GGA-PBEsol predicts that elemental iron (space group P6/mmm) has a net magnetic moment μ of 0.00 μB/atom. Experiment gives Fe (bcc, Im-3m) a saturation moment per atom of 2.18 μB (derived from saturation magnetisation).
MS-PBEl gives a (100) slab of HfFeP (space group Pnma) (12.4-Å-thick slab) a work function φ of 4.63 eV.
HSE06 hybrid DFT gives a (101) slab of IrCoGe4 (space group P4/mmm) (10.0-Å-thick slab) a work function φ of 4.88 eV.
HSE06 hybrid DFT gives Cd2ZnS3 (space group Cc) a density ρ of 4.548 g/cm³, a mean nearest-neighbour (NN) spacing of 2.418 Å, a unit-cell edge length a of 7.010 Å, a unit-cell parameter b of 12.19 Å, a lattice parameter c of 6.990 Å and a β (conventional cell) of 109.1 °.
GGA-PBEsol gives a (11-20)-oriented slab of RbCrVCl6 (thickness t ≈ 9 Å) a VBM depth below vacuum of 4.88 eV.
r2SCAN meta-GGA gives a (110) slab of Ti4Nb3 (space group I4/mmm) (11.5-Å-thick slab) a density of states N(E) averaged over approximately EF ± 0.2 eV of 1.521 states/eV per atom.
rMGGAC predicts that Y2TaNbN4O2 (space group Pm) has a hole effective mass (harmonic mean over directions) of 0.951 m₀.
rev-vdW-DF2 gives Sb substituting for Ge in Zr4RhGe (space group I422) (1 in 4) a density of states N(E) averaged over approximately EF ± 0.4 eV of 1.024 states/eV per atom.
HSE06 hybrid DFT gives Hf2TiRh2NiAl3 (space group Amm2) a density of states N(E) averaged over approximately EF ± 0.4 eV of 0.317 states/eV per atom.
r2SCAN+rVV10 gives MoNiB2 (space group P2_1/m) an average volume per atom of 9.1 A^3/atom.
SCAN+rVV10 predicts that a (010) slab of Mg6S5Se (space group C2/m) (16.6-Å-thick slab) has a surface energy σ of 1.20 J m⁻².
SevenNet-0 (machine-learned potential) predicts that Ti8AlGa5 (space group C2/m) has an average volume per atom of 16.5 A^3/atom.
optB88-vdW gives the point defect P_O (site 3 of 3) in silver(I) selenite (space group P2_1/c) (doped with 4.17% phosphorus) a M_tot per cell of 0.956 μ_B and a maximum local spin moment of 0.108 μ_B.
HSE06 hybrid DFT gives a neutral Co-on-Si antisite (site 2 of 3) in Zr2Co3Si5 (space group C2/c) (40-atom cell) a density of states N(E) averaged over approximately EF ± 0.4 eV of 0.237 states/eV per atom, a spin polarization near the Fermi level of -4.04 %, a M_tot per cell of 4.981 μ_B and a maximum local spin moment of 1.907 μ_B.
PBE0-1/3 predicts that a neutral Au-on-Ag antisite in Ag2AuGaF6 (space group C2/m) (30-atom cell) has a theoretical width of the largest electronic gap close to EF of 3.724 eV and a theoretical gap between the highest occupied and lowest unoccupied levels of 3.724 eV.
r2SCAN meta-GGA gives the neutral point defect Hf_Cr in HfTi3CrC5 (space group R3m) (40-site supercell, all Δμ = 0 relative to the elemental phases) (remark: doubtful: a missing or small moment may come from starting with too little spin, or none) a formation enthalpy of -2.05 eV.
r2SCAN+SOC gives a (100) slab of Cu3In (space group I4/mmm) (3.8-Å-thick slab) (remark: doubtful: it includes the strain energy of another functional's geometry) a surface energy σ of 1.18 J m⁻².
r2SCAN meta-GGA predicts that the point defect Sr_K in K2CdO2 (space group Pbcn) (1 of 16 replaced) has a unit-cell edge length a of 9.957 Å, a unit-cell parameter b of 6.184 Å, a lattice parameter c of 6.223 Å, a mean dopant–neighbour distance over the 4 closest atoms of 2.461 Å and a ΔV_atom/V_atom of 0.437 %.
HSE06 hybrid DFT gives P substituting for Ge (site 2 of 8) in Sn7SiGe8 (space group P1) (1 in 16) a theoretical gap between the highest occupied and lowest unoccupied levels of 0.000 eV.
HSE06 hybrid DFT gives the point defect I_Se in a sheet of Bi2S2Se (1 of 7 replaced) (remark: doubtful) a work function φ of 4.79 eV.
r2SCAN+D3(BJ) gives the neutral point defect Vac_Mo (next to 3 S and 3 Se) in WMo2S3Se3 (space group P3m1) (36-atom simulation cell) a mean outward displacement of first-shell atoms from the defect site of -0.014 Å and a maximum change in position of a host atom of 0.127 Å.
GGA-PBEsol predicts that Cd substituting for Sn in Y3RhPd2Sn3 (space group P31m) (1 in 9) has a density of states N(E) averaged over approximately EF ± 0.4 eV of 0.473 states/eV per atom.
HSE06 hybrid DFT gives a (11-20) slab of LiVSe2 (space group R3m) (16.8-Å-thick slab) a theoretical bandgap of 0.89 eV.
rev-vdW-DF2 gives strontium dioxide (space group Cmcm) a theoretical width of the largest electronic gap close to EF of 2.417 eV and a theoretical gap between the highest occupied and lowest unoccupied levels of 2.417 eV.